DFT results

At the transition-state theory on r2SCAN+rVV10 (no better than guessing on published processes) level, the initial uptake of RuO4 after the inhibitor 2,2,6,6-tetramethyl-3,5-heptanedione (enol) (100 Pa; a full layer wherever it stays) on bare Ru(0001) versus methylated amorphous SiO2 (a model of SiOCH), with 2.8 Si-CH3 and 1.4 OH per nm² (precursor at 10 Pa) (remark: this method missed its lab check on sticking probabilities; first steps on ideal surfaces, not a film's selectivity; one patch of a glass that a learned potential made; the slab may have a lower form; this approach missed its lab check on selectivity; uptake on Ru(0001) is rough; uptake on SiOCH may be too low) shows a log10 of the ratio of the uptake rate on Ru(0001) to that on SiOCH at 150 °C of 13.2, a log10 of the ratio of the uptake rate on Ru(0001) to that on SiOCH at 250 °C of 11.5 and a log10 of the ratio of the uptake rate on Ru(0001) to that on SiOCH at 350 °C of 10.2.